First-principles data

formula	case	method	remark	quadrupole coupling C_Q of ²H [MHz]	field-gradient asymmetry η
amorphous oxide with a metal composition of In:Ga:Zn = 2:1:2	H atom (of a hydroxyl; nearest O at 1.001 and 1.61 Å; its O has Zn at 1.94 Å (which has 4 O), Ga at 2.14 Å (5 O), In at 2.25 Å (4 O)) at interstitial H (charge -1; as a hydroxyl; nearest metals Zn at 2.4 Å, Ga at 2.5 Å, Ga at 2.6 Å, In at 2.8 Å and Ga at 2.8 Å)	HSE06 on r²SCAN geometries	such values missed their lab check, which had only other elements; a learned potential made the glass; the structure isn't a minimum in HSE06; it may ionize in a larger cell; metals trap two of the electrons, and in HSE06 such forms are almost never as stable as charge +1; includes a lasting rearrangement of the glass	0.187	0.04
InGaZnO4 in the amorphous state	H atom (of a hydroxyl; nearest O at 0.996 and 1.80 Å; its O has Ga at 1.96 Å (which has 5 O), Zn at 2.12 Å (4 O), In at 2.40 Å (5 O)) at interstitial H (charge +1; as a hydroxyl; nearest metals Ga at 2.5 Å, Zn at 2.6 Å, Zn at 2.7 Å, In at 2.7 Å and Zn at 3.1 Å)	LAK on r²SCAN geometries	such values missed their lab check, which had only other elements; a learned potential made the glass	0.205	0.05
amorphous In-Zn oxide (In:Zn = 1:1)	H atom (of a hydroxyl; nearest O at 0.978 and 1.81 Å; its O has In at 2.12 Å (which has 5 O), In at 2.18 Å (5 O)) at an O vacancy holding two H (charge +2; as one H on metal and a hydroxyl; the missing O was bonded to 3 In and 1 Zn; nearest metals Zn at 1.9 Å, In at 2.2 Å, In at 2.2 Å, In at 2.7 Å and Zn at 3.3 Å)	LAK on r²SCAN geometries	such values missed their lab check, which had only other elements; a learned potential made the glass; the structure isn't a minimum in HSE06	0.248	0.08
amorphous oxide with a metal composition of In:Ga:Zn = 4:1:1	H atom (neighbours In at 1.95 Å (which has 5 O), In at 2.00 Å (5 O), In at 2.29 Å (4 O); nearest O at 2.83 and 2.87 Å) at an O vacancy holding two H (charge 0; as two H on metals; the missing O was bonded to 3 In and 1 Zn; nearest metals In at 2.1 Å, In at 2.1 Å, In at 2.1 Å, In at 3.3 Å and In at 3.8 Å)	LAK on r²SCAN geometries	such values missed their lab check, which had only other elements; a learned potential made the glass; includes a lasting rearrangement of the glass	0.042	0.68
amorphous In-Ga-Zn oxide (In:Ga:Zn = 1:1:2)	H atom (neighbours Zn at 1.70 Å (which has 3 O), In at 1.85 Å (5 O); nearest O at 2.60 and 2.61 Å; H at 2.23 Å) at an O vacancy holding two H (charge 0; as two H on metals; the missing O was bonded to 2 In and 2 Zn; nearest metals Zn at 2.1 Å, Zn at 2.2 Å, In at 2.2 Å, In at 2.5 Å and Zn at 3.5 Å)	HSE06 on r²SCAN geometries	such values missed their lab check, which had only other elements; a learned potential made the glass	0.071	0.19
amorphous In-Ga-Zn oxide (In:Ga:Zn = 1:3:6)	H atom (of a hydroxyl; nearest O at 1.002 and 1.61 Å; its O has Zn at 2.02 Å (which has 4 O), In at 2.20 Å (6 O), In at 2.26 Å (6 O)) at interstitial H (charge -1; as a hydroxyl; nearest metals Zn at 2.4 Å, Zn at 2.7 Å, In at 2.7 Å, In at 2.7 Å and In at 2.8 Å)	LAK on r²SCAN geometries	such values missed their lab check, which had only other elements; a learned potential made the glass; metals trap two of the electrons, and in HSE06 such forms are almost never as stable as charge +1; includes a lasting rearrangement of the glass	0.182	0.05
amorphous oxide with a metal composition of In:Ga:Zn = 1:4:1	H atom (of a hydroxyl; nearest O at 0.970 and 2.44 Å; its O has Ga at 1.94 Å (which has 4 O), Zn at 2.04 Å (4 O)) at interstitial H (charge +1; as a hydroxyl; nearest metals Ga at 2.5 Å, Zn at 2.5 Å, In at 3.0 Å, Ga at 3.4 Å and In at 3.4 Å)	HSE06 on r²SCAN geometries	such values missed their lab check, which had only other elements; a learned potential made the glass	0.290	0.03
amorphous oxide with a metal composition of In:Ga:Zn = 2:1:1	H atom (of a hydroxyl; nearest O at 0.980 and 1.97 Å; its O has Ga at 2.03 Å (which has 5 O), In at 2.30 Å (4 O)) at interstitial H (charge -1; as a hydroxyl; nearest metals Ga at 2.4 Å, Ga at 2.7 Å, In at 2.7 Å, Ga at 2.8 Å and Ga at 3.1 Å)	LAK on r²SCAN geometries	such values missed their lab check, which had only other elements; a learned potential made the glass; the structure isn't a minimum in HSE06; it may ionize in a larger cell; metals trap two of the electrons, and in HSE06 such forms are almost never as stable as charge +1	0.249	0.05
amorphous GaZnO_x (Ga/Zn = 5/1)	H atom (of a hydroxyl; nearest O at 0.979 and 1.90 Å; its O has Ga at 1.82 Å (which has 4 O), Ga at 1.97 Å (6 O)) at interstitial H (charge +1; as a hydroxyl; nearest metals Ga at 2.3 Å, Ga at 2.4 Å, Ga at 2.5 Å, Ga at 2.5 Å and Ga at 3.1 Å)	r2SCAN	such values missed their lab check, which had only other elements; a learned potential made the glass	0.241	0.11
amorphous oxide with a metal composition of In:Ga:Zn = 3:1:1	H atom (neighbours Zn at 1.62 Å (which has 3 O), In at 2.00 Å (5 O); nearest O at 2.52 and 2.53 Å) at an O vacancy holding one H (charge -1; as H on metal; the missing O was bonded to 2 In and 1 Zn; nearest metals Ga at 1.1 Å, Zn at 1.8 Å, Zn at 2.0 Å, In at 3.3 Å and Zn at 3.4 Å)	r2SCAN	such values missed their lab check, which had only other elements; a learned potential made the glass; it may ionize in a larger cell; metals trap two of the electrons, and in HSE06 such forms are almost never as stable as charge +1	0.055	0.40
amorphous InGaO_x (In/Ga = 1/1)	H atom (neighbours In at 1.77 Å (which has 4 O); nearest O at 2.58 and 2.85 Å) at interstitial H (charge -1; as H on metal; nearest metals In at 1.8 Å, Ga at 2.7 Å, In at 2.8 Å, Ga at 2.9 Å and Ga at 3.1 Å)	HSE06 on r²SCAN geometries	such values missed their lab check, which had only other elements; a learned potential made the glass; usually not the lowest form at this charge	0.053	0.05
amorphous GaZnO_x (Ga/Zn = 1/2)	H atom (of a hydroxyl; nearest O at 0.973 and 1.95 Å; its O has Zn at 1.93 Å (which has 4 O), Zn at 2.00 Å (4 O)) at interstitial H (charge -1; as a hydroxyl; nearest metals Zn at 2.5 Å, Zn at 2.7 Å, Zn at 2.8 Å, Ga at 2.9 Å and Ga at 3.0 Å)	HSE06 on r²SCAN geometries	such values missed their lab check, which had only other elements; a learned potential made the glass; it may ionize in a larger cell; metals trap two of the electrons, and in HSE06 such forms are almost never as stable as charge +1	0.269	0.08
amorphous oxide with a metal composition of In:Ga:Zn = 2:2:1	H atom (of a hydroxyl; nearest O at 0.973 and 2.33 Å; its O has Ga at 2.08 Å (which has 5 O), In at 2.23 Å (6 O), In at 2.33 Å (5 O)) at interstitial H (charge +1; as a hydroxyl; nearest metals Ga at 2.5 Å, In at 2.7 Å, Ga at 2.8 Å, Zn at 2.8 Å and In at 2.9 Å)	r2SCAN	such values missed their lab check, which had only other elements; a learned potential made the glass	0.272	0.03
amorphous In-Ga oxide (In:Ga = 3:1)	H atom (of a hydroxyl; nearest O at 1.002 and 1.61 Å; its O has In at 2.14 Å (which has 5 O), In at 2.21 Å (5 O), In at 2.54 Å (6 O)) at interstitial H (charge -1; as a hydroxyl; nearest metals In at 2.4 Å, In at 2.5 Å, In at 2.6 Å, Ga at 2.9 Å and In at 2.9 Å)	LAK on r²SCAN geometries	such values missed their lab check, which had only other elements; a learned potential made the glass; it may ionize in a larger cell; metals trap two of the electrons, and in HSE06 such forms are almost never as stable as charge +1	0.180	0.11
amorphous Ga2O3	H atom (neighbours Ga at 1.57 Å (which has 3 O), Ga at 2.17 Å (4 O); nearest O at 2.40 and 2.50 Å) at interstitial H (charge -1; as H on metal; nearest metals Ga at 1.6 Å, Ga at 2.2 Å, Ga at 2.5 Å, Ga at 2.6 Å and Ga at 3.2 Å)	HSE06 on r²SCAN geometries	such values missed their lab check, which had only other elements; a learned potential made the glass; usually not the lowest form at this charge; includes a lasting rearrangement of the glass	0.074	0.22
In2O3 in the amorphous state	H atom (neighbours In at 1.73 Å (which has 4 O), In at 2.00 Å (5 O); nearest O at 2.32 and 2.75 Å) at interstitial H (charge -1; as H on metal; nearest metals In at 1.7 Å, In at 2.0 Å, In at 3.0 Å, In at 3.1 Å and In at 3.1 Å)	LAK on r²SCAN geometries	such values missed their lab check, which had only other elements; a learned potential made the glass; usually not the lowest form at this charge; includes a lasting rearrangement of the glass	0.073	0.26
amorphous InZnO_x (In/Zn = 2/1)	H atom (of a hydroxyl; nearest O at 0.980 and 2.07 Å; its O has Zn at 2.14 Å (which has 5 O), In at 2.17 Å (6 O), In at 2.22 Å (6 O)) at interstitial H (charge +1; as a hydroxyl; nearest metals In at 2.6 Å, In at 2.6 Å, Zn at 2.7 Å, Zn at 2.8 Å and Zn at 3.0 Å)	r2SCAN	such values missed their lab check, which had only other elements; a learned potential made the glass; includes a lasting rearrangement of the glass	0.251	0.05
amorphous InGaO_x (In/Ga = 2/1)	H atom (of a hydroxyl; nearest O at 1.009 and 1.62 Å; its O has Ga at 1.98 Å (which has 3 O), In at 2.28 Å (5 O), In at 2.30 Å (6 O)) at interstitial H (charge -1; as a hydroxyl; nearest metals Ga at 2.4 Å, In at 2.7 Å, In at 2.8 Å, In at 2.8 Å and In at 3.2 Å)	HSE06 on r²SCAN geometries	such values missed their lab check, which had only other elements; a learned potential made the glass; it may ionize in a larger cell; metals trap two of the electrons, and in HSE06 such forms are almost never as stable as charge +1	0.176	0.07
amorphous oxide with a metal composition of In:Ga:Zn = 1:1:4	H atom (of a hydroxyl; nearest O at 0.972 and 1.99 Å; its O has Zn at 2.02 Å (which has 4 O), Zn at 2.27 Å (5 O), In at 2.30 Å (6 O)) at interstitial H (charge -1; as a hydroxyl; nearest metals Zn at 2.5 Å, In at 2.5 Å, Zn at 2.6 Å, Zn at 2.6 Å and In at 2.7 Å)	r2SCAN	such values missed their lab check, which had only other elements; a learned potential made the glass; it may ionize in a larger cell; metals trap two of the electrons, and in HSE06 such forms are almost never as stable as charge +1; includes a lasting rearrangement of the glass	0.273	0.01
amorphous In-Ga-Zn oxide (In:Ga:Zn = 3:1:2)	H atom (neighbours In at 1.78 Å (which has 4 O), In at 2.29 Å (5 O); nearest O at 2.52 and 2.97 Å) at an O vacancy holding one H (charge +1; as H on metal; the missing O was bonded to 2 In and 1 Ga; nearest metals In at 2.0 Å, In at 2.4 Å, Ga at 2.4 Å, Ga at 3.2 Å and Zn at 3.5 Å)	LAK on r²SCAN geometries	such values missed their lab check, which had only other elements; a learned potential made the glass	0.063	0.08
amorphous oxide with a metal composition of In:Ga:Zn = 5:1:6	H atom (neighbours Zn at 1.58 Å (which has 3 O), In at 2.24 Å (3 O); nearest O at 2.40 and 2.73 Å) at an O vacancy holding one H (charge -1; as H on metal; the missing O was bonded to 2 In and 2 Zn; nearest metals Zn at 1.8 Å, In at 2.0 Å, Zn at 2.3 Å, In at 2.7 Å and In at 3.7 Å)	LAK on r²SCAN geometries	such values missed their lab check, which had only other elements; a learned potential made the glass; it may ionize in a larger cell; metals trap two of the electrons, and in HSE06 such forms are almost never as stable as charge +1	0.060	0.31
amorphous oxide with a metal composition of In:Ga:Zn = 4:2:3	H atom (neighbours Zn at 1.76 Å (which has 4 O), In at 1.87 Å (5 O); nearest O at 2.61 and 2.64 Å) at interstitial H (charge -1; as H on metal; nearest metals Zn at 1.8 Å, In at 1.9 Å, Zn at 3.0 Å, Zn at 3.1 Å and In at 3.2 Å)	LAK on r²SCAN geometries	such values missed their lab check, which had only other elements; a learned potential made the glass; usually not the lowest form at this charge	0.066	0.09
amorphous oxide with a metal composition of In:Ga:Zn = 1:3:2	H atom (of a hydroxyl; nearest O at 0.971 and 2.21 Å; its O has Ga at 2.05 Å (which has 5 O), Zn at 2.09 Å (4 O), Zn at 2.30 Å (5 O)) at interstitial H (charge -1; as a hydroxyl; nearest metals Zn at 2.4 Å, Zn at 2.5 Å, Ga at 2.5 Å, Zn at 2.8 Å and In at 3.1 Å)	HSE06 on r²SCAN geometries	such values missed their lab check, which had only other elements; a learned potential made the glass; metals trap two of the electrons, and in HSE06 such forms are almost never as stable as charge +1; includes a lasting rearrangement of the glass	0.284	0.04
amorphous In-Ga-Zn oxide (In:Ga:Zn = 1:2:1)	H atom (of a hydroxyl; nearest O at 0.964 and 2.61 Å; its O has Zn at 1.92 Å (which has 4 O), Zn at 1.99 Å (5 O)) at interstitial H (charge +1; as a hydroxyl; nearest metals Zn at 2.4 Å, Zn at 2.5 Å, Zn at 2.7 Å, Ga at 3.1 Å and Ga at 3.1 Å)	HSE06 on r²SCAN geometries	such values missed their lab check, which had only other elements; a learned potential made the glass	0.311	0.07